r²SCAN predicts that α-Cd3TeO6 has a self-trapped hole (STH) level above Ev of 1.14 eV and a self-trapped hole (STH) binding energy of 0.33 eV.
r²SCAN gives Mo3K2O10 (No. 15) a self-trapped hole (STH) level above Ev of 2.37 eV, a self-trapped hole (STH) binding energy of 0.86 eV and a depth of the small hole polaron state localised on oxygen of 2.37 eV.